## N-doped amorphous In-Ga-O (one N_O, In:Ga = 1:1), for EF at the conduction band minimum and ½N₂ and ½O₂ reservoirs, at the oxygen site formerly bound to gallium at 1.82 and 2.01 Å and indium at 2.16 and 2.20 Å
HSE06 (relaxed in HSE06) results
remark: a learned potential made the glass; not checked against measurements, and a related check on crystals missed; one site in one model
formation energy in charge state +1: 4.39 eV
formation energy in charge state 0: 4.78 eV

## anatase TiO2 with 1 Sr for Ti and 2 Ta for Ti in 8 formula units, lowest arrangement found, stress-free, space group P1, the ideal anatase cell's axes a ≤ b
DFT-PBEsol results
remark: not checked against measurements
a-axis length: 3.788 Å
b-axis lattice constant: 3.831 Å
unit-cell edge length c: 10.518 Å
formula-unit volume: 38.16 Å^3
largest absolute difference between a cell angle and 90°: 1.0 °

## bare Pt(111) facet, reaction Mo(CO)6 → Mo(CO)5* + CO* (dissociative adsorption), lateral cell area of 1.07 nm²
r2SCAN+rVV10 results
remark: not checked against measurements; its electronic state is in doubt
ΔE_ads before reaction (negative if bound): -2.95 eV
overall reaction energy, from the separated reactants to the product: -3.82 eV
product energy referenced to the separated reactants, at the energetically preferred site found: -4.06 eV

## Ru (0001), bare, reaction Ru(cymene)(chd) → Ru(cymene)* + chd* (Ru(cymene)(chd) = (1,3-cyclohexadiene)(p-cymene)ruthenium) at a full inhibitor layer of aniline (bound by aniline → C6H6N* + ½ H2; 1.9 per nm²), slab cell with a surface area of 1.57 nm²
r2SCAN+rVV10 results
remark: not checked against measurements; a spectator ligand has slipped on or left its metal; from a constrained structure, not a true saddle
ETS relative to the separated reactants: 1.21 eV
activation barrier relative to the adsorbed state: 2.41 eV
ETS(inhibited) − ETS(uninhibited), each at its best site: 4.02 eV

## dirhodium phosphide (Rh₂P) in Fm-3m, (110) surface orientation, [1-10] transport direction, no grain boundaries, purely diffuse surface scattering
r2SCAN + a Boltzmann size-effect model results
remark: not checked against measurements; its bulk resistivity comes from a calculation that missed its lab check
square-wire resistivity at 295 K and 5 nm linewidth: 23.9 μΩ cm
square-wire resistivity at 295 K and 10 nm linewidth: 13.8 μΩ cm
square-wire resistivity at 295 K and 20 nm linewidth: 8.67 μΩ cm

## gaseous Ti(OH)3, name: trihydroxotitanium
ωB97M-V without VV10//ωB97X-D3(BJ) results
remark: not checked against measurements
mean electronic polarisability at zero frequency: 7.26 Å^3

## clean Si-Co-Si trilayer-terminated CoSi₂(111), Si atom (bonded to 2 H and 2 N, and to Co of the surface) of intact adsorbed SiH2(NMe2)2, coverage = 0.91/nm2
r2SCAN on r2SCAN+rVV10 geometries results
remark: partly dissociated, with a bond stretched by over 18%
initial-state Bader charge of Si (no core hole): 2.07 e
net Bader charge of the core-ionized silicon atom, core-hole charge included: 1.28 e
Bader electron gain ΔN of the adsorbate in response to core ionization (overestimates the transferred charge): 0.88

## wurtzite zinc monoxide in P6₃mc, Si-for-Zn substitution (SiZn), +2 charge state, 1 × 10²⁰ defects per cm³, excluding scattering by free carriers, isotropic average
HSE06 (partly with r2SCAN force constants) + T-matrix and Boltzmann transport results
remark: the same calculation in r2SCAN missed its lab check on dopants that give free carriers; the defect's scattering is probably a little low
κ_lat at 300 K with the defect modeled as a pure force-constant perturbation: 38.6 W m⁻¹ K⁻¹

## the reaction cyclo[C(CH2CH3)(SiCl3)CHCHCHCH]* → (EtCp)* + SiCl3* on Si-terminated NiSi2(111)
harmonic transition-state theory on RPBE//rev-vdW-DF2 results
remark: the reactant is unbound in this method, so this means little
log10 of the forward rate coefficient in s⁻¹ at 200 °C: 2.5
log10 of the forward rate coefficient in s⁻¹ at 300 °C: 4.7
log10 of the forward rate coefficient in s⁻¹ at 400 °C: 6.3

## H solute atom in the [001]-tilt Σ5 (210) symmetric grain boundary of bcc W, area per solute atom of 0.90 nm²
DFT (r2SCAN) results
remark: this method missed its lab check
minimum segregation energy over all sites, relative to an interstitial site in bulk W (negative if bound): -1.03 eV

## second transition state in the aqueous cleavage of the Si-N bond of Si(OH)3-NH2 (a cluster model of silicon nitride) by F⁻, no further explicit waters, etchant at 1 mol/L, associative path; at this point: Si-N breaks
B3LYP-D4/C-PCM results
Si–N(leaving group) distance: 2.645 Å
magnitude of the imaginary frequency ν‡: 114 cm⁻¹

## a-In–Ga–Zn–O with cation ratio In:Ga:Zn = 2:1:2, In atom (neighbours O at 2.09, 2.12, 2.13, 2.21, 2.23 and 2.46 Å; nearest metal Zn at 2.88 Å; 5.36 Å from the defect) at an O vacancy holding one H (charge 0; as H on metal; the missing O was bonded to 2 In and 1 Ga; nearest metals Ga at 1.6 Å, In at 1.8 Å, In at 3.2 Å, Ga at 3.2 Å and Zn at 3.5 Å)
HSE06 on r2SCAN geometries results
remark: a learned potential made the glass; this form is never the stable one in HSE06
Ns↑ − Ns↓ in the atom's PAW sphere: 0.002 electrons
p-orbital spin population in the atom's PAW sphere: 0.001 electrons
nd↑ − nd↓ in the atom's PAW sphere: 0.001 electrons

## reaction SnOBr(g) + e⁻ → SnBr(g) + O⁻(g)
r2SCAN-D4//ωB97X-D3(BJ) results
remark: not checked against measurements
minimum energy thermochemically required for the reaction at 0 K: 2.07 eV

## TiAlN₂ in I4₁/amd, Ni-for-Ti substitution (NiTi), alloy with an ordered atomic arrangement
RPBE on r2SCAN geometries results
remark: not checked against measurements
solution energy of Ni relative to bulk Ni and bulk Ti: 3.85 eV

## fluorinated m-HfO₂(-111) (18.3 F/nm²), one impact of a neutral 25 eV H atom, incident along the normal, aimed at a point 0.1 Å from the highest Hf atom, on a line that passes 0.54 Å from F 1.8 Å above the top and 0.10 Å from Hf at the top, slab at 0 K, depths below the host's highest atom, negative above it
r2SCAN molecular dynamics results
remark: one trajectory, not a mean
projectile kinetic energy Ek at time 16.7 fs: 22.56 eV

## surface decomposition of Al(C₂H₅)₂Cl* to Al(C₂H₅)₂* + Cl* on the Al termination of Al₃Ta(110)
r2SCAN+rVV10//rev-vdW-DF2 results
remark: the same calculation in rev-vdW-DF2 missed its lab check; the top lies below the separated reactants or products
reaction barrier measured from the adsorbed reactant: 0.56 eV
transition-state energy referenced to the vapor-phase reactant: -1.30 eV